Calculated properties

crystal, space group, case, method, remark, substitution energy [eV]
MAX-phase Ti₂GaN, -, "point defect Nb_Ti, 1/16 substitution", MACE-MPA-0 (machine-learned potential), -, 1.1
SrCuO2, Cmcm, "Lu substituting for Sr, 1 in 8", SevenNet-l3i5 (machine-learned potential), -, -1.7
InBi, P4/nmm, "Ru substituting for In, 1 in 16", PET-OMat-S (machine-learned potential), -, 1.0
ordered Zr₀.₅Ti₀.₅Se₂, P2/m, "point defect Pt_Ti, 1/4 substitution", r²SCAN+rVV10, -, 3.2
pyrochlore Lu₂Ir₂O₇, -, "point defect P_O (next to 4 Lu), 1/28 substitution", r²SCAN, -, 9.2
Al₃PAs₂, I4̄m2, "point defect Ge_Al (next to 2 As and 2 P), 1/15 substitution", LDA, doubtful: it includes the strain energy of another functional's geometry, 1.9
Hf3TiAl8, R3m, "Zr substituting for Hf (next to 12 Al, 1 Hf and 3 Ti), 1 in 12", TM, doubtful: it includes the strain energy of another functional's geometry, -0.3
delafossite LaCuO₂, -, "point defect Li_Cu, 1/8 substitution", MACE-MPA-0 (machine-learned potential), -, -1.7